Formula  Symmetry  Method  Result
Ba₂MgPt₃Sn₄  P-4m2  r2SCAN meta-GGA  number of electrons in occupied 5p states per Sn atom 3.1; occupied Sn 5p band centre relative to EF -2.65 eV
Ba3Pt7In2  R-3m  r2SCAN meta-GGA  number of electrons in occupied 5p states per Ba atom 5.9; occupied Ba 5p band centre relative to EF -13.53 eV; number of electrons in occupied 5d states per Pt atom 9.2; occupied Pt 5d band centre relative to EF -2.99 eV; number of electrons in occupied 5s states per In atom 1.2; occupied In 5s band centre relative to EF -6.34 eV
MgFe₂RuC  P4/mmm  r2SCAN meta-GGA  number of electrons in occupied 3d states per Fe atom 6.6; occupied Fe 3d band centre relative to EF -2.82 eV; number of electrons in occupied 4d states per Ru atom 7.4; occupied Ru 4d band centre relative to EF -2.54 eV; number of electrons in occupied 2p states per C atom 3.5; occupied C 2p band centre relative to EF -5.35 eV
SrTi(AsO₄)₂  C2/m  r2SCAN meta-GGA  number of electrons in occupied 2p states per O atom 5.0; DOS-weighted average of E − E_VBM over occupied O 2p states -2.30 eV
K₃ReClF₆  P4/mbm  r2SCAN meta-GGA  number of electrons in occupied 3p states per K atom 6.0; DOS-weighted average of E − E_VBM over occupied K 3p states -12.82 eV; number of electrons in occupied 5d states per Re atom 4.4; DOS-weighted average of E − E_VBM over occupied Re 5d states -3.45 eV; number of electrons in occupied 3p states per Cl atom 5.8; DOS-weighted average of E − E_VBM over occupied Cl 3p states -2.35 eV
BiSnF7  P21/c  r2SCAN meta-GGA  number of electrons in occupied 5p states per Sn atom 0.6; DOS-weighted average of E − E_VBM over occupied Sn 5p states -4.14 eV; number of electrons in occupied 2p states per F atom 5.6; DOS-weighted average of E − E_VBM over occupied F 2p states -2.61 eV
Ti₃Ir₂Pt  Cmmm  r2SCAN meta-GGA  number of electrons in occupied 3d states per Ti atom 2.8; occupied Ti 3d band centre relative to EF -2.46 eV; number of electrons in occupied 5d states per Ir atom 8.0; occupied Ir 5d band centre relative to EF -3.38 eV; number of electrons in occupied 5d states per Pt atom 8.8; occupied Pt 5d band centre relative to EF -4.34 eV
C₆H₁₂PON₃  R3m  r2SCAN+rVV10  number of electrons in occupied 2p states per O atom 5.0; DOS-weighted average of E − E_VBM over occupied O 2p states -3.47 eV; number of electrons in occupied 2p states per N atom 3.3; DOS-weighted average of E − E_VBM over occupied N 2p states -4.28 eV
MgTa₄Ir₅  P4/mmm  r2SCAN meta-GGA  number of electrons in occupied 5d states per Ta atom 3.9; occupied Ta 5d band centre relative to EF -3.16 eV; number of electrons in occupied 5d states per Ir atom 8.0; occupied Ir 5d band centre relative to EF -3.36 eV
Sc₃Ru₂RhGa₃  P-62m  r2SCAN meta-GGA  number of electrons in occupied 4s states per Ga atom 1.2; occupied Ga 4s band centre relative to EF -6.80 eV; number of electrons in occupied 4p states per Ga atom 2.2; occupied Ga 4p band centre relative to EF -2.96 eV
Pd₂AuGa  P4/mmm  r2SCAN meta-GGA  number of electrons in occupied 4p states per Ga atom 2.1; occupied Ga 4p band centre relative to EF -4.43 eV
Ca₅Hg₃  I4/mcm  r2SCAN meta-GGA  number of electrons in occupied 5d states per Hg atom 10; occupied Hg 5d band centre relative to EF -7.67 eV
AgGe₂O₂(AsO₄)  C2/c  r2SCAN meta-GGA  number of electrons in occupied 4d states per Ag atom 9.9; DOS-weighted average of E − E_VBM over occupied Ag 4d states -1.43 eV; number of electrons in occupied 4s states per Ge atom 0.5; DOS-weighted average of E − E_VBM over occupied Ge 4s states -8.93 eV; number of electrons in occupied 4p states per Ge atom 1.0; DOS-weighted average of E − E_VBM over occupied Ge 4p states -5.66 eV
MgZr4Te8  C2/m  r2SCAN+rVV10  number of electrons in occupied 4d states per Zr atom 3.0; occupied Zr 4d band centre relative to EF -2.98 eV; number of electrons in occupied 5s states per Te atom 1.8; occupied Te 5s band centre relative to EF -11.59 eV; number of electrons in occupied 5p states per Te atom 4.5; occupied Te 5p band centre relative to EF -3.20 eV
Sr₂Mg₃Ga₂  C2/m  r2SCAN meta-GGA  number of electrons in occupied 4s states per Ga atom 1.7; occupied Ga 4s band centre relative to EF -6.00 eV; number of electrons in occupied 4p states per Ga atom 3.5; occupied Ga 4p band centre relative to EF -1.73 eV
Pd₁₄AgZn  Amm2  r2SCAN meta-GGA  number of electrons in occupied 4d states per Pd atom 9.3; occupied Pd 4d band centre relative to EF -2.50 eV; number of electrons in occupied 4d states per Ag atom 9.8; occupied Ag 4d band centre relative to EF -4.42 eV; number of electrons in occupied 3d states per Zn atom 10; occupied Zn 3d band centre relative to EF -7.00 eV